Simulation summary

We ran r2SCAN with spin-orbit coupling on Be2GaAl5Si2N10 (P2_1) and found that its r2SCAN spin splitting at the conduction band minimum is 0.000 meV, its CBM k-linear spin-splitting strength (r2SCAN+SOC) is 0.00 eV Å, its Rashba character of the spin texture around the conduction band minimum in r²SCAN is 0.00 % and its valley splitting energy at the top of the valence band with the r2SCAN meta-GGA is 0.000 meV.